Calculated properties

Calculations on an In atom (with a share of the trapped electrons; neighbours O at 2.12, 2.12, 2.32 and 2.50 Å; nearest metal Ga at 2.71 Å; 1.69 Å from the defect) at an O vacancy (charge 0; the missing O was bonded to 3 In and 1 Ga; nearest metals In at 1.7 Å, Ga at 1.7 Å, In at 2.6 Å, In at 2.8 Å and In at 3.5 Å) in In-Ga-Zn oxide (amorphous, 3:1:1 metal atomic ratio) with DFT-r2SCAN (remark: such values missed their lab check, which had only other elements; a learned potential made the glass; the sign means little, as η is near 1) yield a quadrupole coupling C_Q of ¹¹⁵In of 262 MHz and a field-gradient asymmetry η of 0.86.
Calculations on an In atom (bonded to 5 O at 2.02 to 2.24 Å) in In-Ga-Zn oxide (amorphous, 3:1:2 metal atomic ratio) (melt-quench model no. 4, without defects) with r2SCAN with semicore states (remark: such values missed their lab check, which had only other elements; a learned potential made the glass) yield a quadrupole coupling C_Q of ¹¹⁵In of -106 MHz.
With DFT-r2SCAN, we obtain for an In atom (bonded to 5 O; 3.90 Å from the defect) at an O vacancy holding one H (charge +1; as H on metal; the missing O was bonded to 1 In, 1 Ga and 1 Zn; nearest metals In at 1.7 Å, Ga at 2.1 Å, Zn at 2.2 Å, Zn at 2.8 Å and Ga at 3.0 Å) in non-crystalline InGaZnO4 formed by cooling at 3 kelvin per picosecond (remark: such values missed their lab check, which had only other elements; a learned potential made the glass) a quadrupole coupling C_Q of ¹¹⁵In of 381 MHz and a field-gradient asymmetry η of 0.60.
Calculations on an In atom (bonded to 6 O at 2.03 to 2.36 Å) in In2O3 (amorphous) (melt-quench model no. 2, without defects) with DFT-r2SCAN (remark: such values missed their lab check, which had only other elements; a learned potential made the glass) yield a quadrupole coupling C_Q of ¹¹⁵In of 176 MHz and a field-gradient asymmetry η of 0.65.
Calculations on an In atom (bonded to 6 O; 2.44 Å from the defect) at an O vacancy (charge +2; the missing O was bonded to 2 In and 1 Ga; nearest metals In at 2.0 Å, In at 2.4 Å, Ga at 2.6 Å, Ga at 3.0 Å and Ga at 3.4 Å) in In-Ga-Zn oxide (amorphous, 3:2:1 metal atomic ratio) with HSE06 on r2SCAN geometries (remark: such values missed their lab check, which had only other elements; a learned potential made the glass) yield a quadrupole coupling C_Q of ¹¹⁵In of -163 MHz.
With DFT-r2SCAN, we obtain for an In atom (bonded to 6 O; 3.61 Å from the defect) at an O vacancy holding one H (charge -1; as H on metal; the missing O was bonded to 4 In; nearest metals In at 2.2 Å, In at 2.2 Å, In at 2.2 Å, In at 2.3 Å and In at 3.6 Å) in In-Ga-Zn oxide (amorphous, 10:1:1 metal atomic ratio) (remark: such values missed their lab check, which had only other elements; a learned potential made the glass; it may ionize in a larger cell; metals trap two of the electrons, and in HSE06 such forms are almost never as stable as charge +1; the sign means little, as η is near 1) a quadrupole coupling C_Q of ¹¹⁵In of 118 MHz and a field-gradient asymmetry η of 0.93.
Calculations on an In atom (bonded to 5 O; to 6 O without the defect; 3.05 Å from the defect) at an O vacancy holding one H (charge -1; as H on metal; the missing O was bonded to 3 In and 1 Ga; nearest metals Ga at 1.7 Å, In at 1.8 Å, In at 2.5 Å, Ga at 3.6 Å and Ga at 3.7 Å) in amorphous oxide of In and Ga in the atomic ratio 1:1 with DFT-r2SCAN (remark: such values missed their lab check, which had only other elements; a learned potential made the glass; metals trap two of the electrons, and in HSE06 such forms are almost never as stable as charge +1) yield a quadrupole coupling C_Q of ¹¹⁵In of -175 MHz and a field-gradient asymmetry η of 0.19.
With HSE06 on r2SCAN geometries, we obtain for an In atom (with a share of the trapped electrons; neighbours O at 2.13, 2.16, 2.18 and 2.23 Å; nearest metal Zn at 3.03 Å; 1.96 Å from the defect) at an O vacancy (charge 0; the missing O was bonded to 3 In and 1 Zn; nearest metals Zn at 1.9 Å, In at 2.0 Å, In at 2.1 Å, In at 2.3 Å and In at 3.7 Å) in amorphous In-Ga-Zn oxide (In:Ga:Zn = 4:1:1) (remark: such values missed their lab check, which had only other elements; a learned potential made the glass; it may ionize in a larger cell) a quadrupole coupling C_Q of ¹¹⁵In of 226 MHz and a field-gradient asymmetry η of 0.69.
With HSE06 on r2SCAN geometries, we obtain for an In atom (bonded to 6 O; 3.70 Å from the defect) at interstitial H (charge -1; as a hydroxyl; nearest metals Ga at 2.4 Å, Zn at 2.4 Å, Ga at 2.6 Å, In at 2.8 Å and Zn at 2.9 Å) in amorphous In-Ga-Zn oxide (In:Ga:Zn = 2:2:1) (remark: such values missed their lab check, which had only other elements; a learned potential made the glass; it may ionize in a larger cell; metals trap two of the electrons, and in HSE06 such forms are almost never as stable as charge +1; the sign means little, as η is near 1) a quadrupole coupling C_Q of ¹¹⁵In of -293 MHz.